Simulation summary

- near-interface O vacancy in Al$_2$O$_3$/GaN(0001), 0.8 Å into the amorphous Al2O3 from interface 1, the Ga face, (0001), of GaN against Al2O3, total charge +1, reaction: H in the O vacancy → the vacancy + H on a nearby anion: HSE06 + transition-state theory with a kT/h prefactor (remark: one path at one site in one model; the products have a lower arrangement; not checked against measurements) log10 of the zero-point-corrected reverse rate per second (at 125 °C) 5.7, log10 of the zero-point-corrected reverse rate per second (at 400 °C) 8.9
- DB_Si (Ge2O back-bond configuration) near the Si$_{0.75}$Ge$_{0.25}$(001)/SiO$_2$/HfO$_2$ interface (Si$_{0.75}$Ge$_{0.25}$ at the in-plane lattice constant of Si), 0.4 Å into the Si0.75Ge0.25 from interface 4, the lower (001) face of Si0.75Ge0.25 against SiO2, total charge 0, reaction: among the atoms of Si-Cl + H2O, a step that breaks Si-Cl and forms Si-O, Hf-Cl and Cl-H: HISS + transition-state theory with a kT/h prefactor (remark: one path at one site in one model; a more direct path may be much lower; not checked against measurements) log10 of the zero-point-corrected reverse rate per second (at 125 °C) -7.6, log10 of the zero-point-corrected reverse rate per second (at 400 °C) 1.0